DFT results

PBE gives the (10-11) facet of delta-AuSn [P6_3/mmc] a surface energy of 0.56 J/m2.
PBE predicts that the (110) surface of HfOs [Pm-3m] has a surface energy of 2.56 J/m2.
PBE predicts that the (311) surface of NiSi2 [Fm-3m] (no spin) has a surface energy of 1.25 J/m2.
r²SCAN+rVV10 predicts that the (0001) facet of Cu2SiSr [P6_3/mmc] has a surface energy of 1.09 J/m2.
r²SCAN+rVV10 predicts that the (0001) facet of LiNbTe2 [P6_3/mmc] (alternative termination) (remark: may be polar) has a surface energy of 0.95 J/m2.
r²SCAN gives the (001) facet of Ca3Si4 [P2_1/m] a surface energy of 0.57 J/m2.
r²SCAN gives the (105) facet of AsTa [I4_1md] a surface energy of 2.08 J/m2.
r²SCAN+rVV10 predicts that the (213) surface of Rb2PdBr4 [I4/mmm] has a surface energy of 0.19 J/m2.
r²SCAN gives the (010) facet of Ni2RaSi2Sr [Pcca] (treated as non-magnetic) a surface energy of 0.43 J/m2.
PBE gives the (211) facet of CuLa [Pm-3m] a surface energy of 0.82 J/m2.
r²SCAN+rVV10 gives the (0001) facet of AuBiSr [P6_3mc] a surface energy of 0.84 J/m2.
PBE predicts that the (111) facet of Cu3Au-type InZr3 has a surface energy of 1.55 J/m2.
PBE predicts that the (111) facet of Heusler Ag2InLa has a surface energy of 0.89 J/m2.
r²SCAN+rVV10 predicts that the (40-1) facet of CdI4Pb [C2/m] has a surface energy of 0.18 J/m2.
r²SCAN+rVV10 gives the (001) facet of Ba3Nb8O13 [Cmmm] a surface energy of 1.54 J/m2.
r²SCAN+rVV10 gives the (2-1-11) facet of BeCl6Mg2 [P-31m] a surface energy of 0.18 J/m2.